{"formula": "Ni3CoSi8", "sg": "Pmmm", "case": "point defect Cu_Ni (site 2 of 2), 1 of 6 replaced", "xc": "LDA", "substitutional energy [eV]": 2.06}
{"formula": "ordered Sn0.5Si2.5C", "sg": "Cm", "xc": "r2SCAN+rVV10", "mean density of states in a window of roughly ±0.4 eV centred on EF [states/eV per atom]": 0.229}
{"formula": "SrMgCuSb2", "sg": "P3m1", "case": "Te substituting for Sb (next to 1 Cu and 3 Mg), 1 in 12", "xc": "PBEsol", "mean density of states in a window of roughly ±0.4 eV centred on EF [states/eV per atom]": 0.372}
{"formula": "TiGeCSi", "sg": "P3m1", "case": "neutral Si vacancy, 36-atom cell", "xc": "PBEsol", "maximum atomic displacement in the host lattice [Å]": 0.409}